Calculated properties

Calculations on tetragonal YPd₅Al₄ in P4/mmm, tetragonal (+1.5% uniaxial strain along [100]) with SCAN+rVV10 (remark: doubtful) yield a N(E) within ~0.2 eV of EF of 0.365 states/eV per atom.
Calculations on triclinic W₆Mo₃Cr₃C₇N₅ in P1, triclinic (+1% biaxial strain in the (001) plane) with r²SCAN yield a cell length a of 4.974 Å, a b of 4.974 Å, a unit-cell edge length c of 11.10 Å, a D_calc of 11.87 g/cm³, a mean NN distance of 2.122 Å and a minimum first-shell distance around W of 2.140 Å.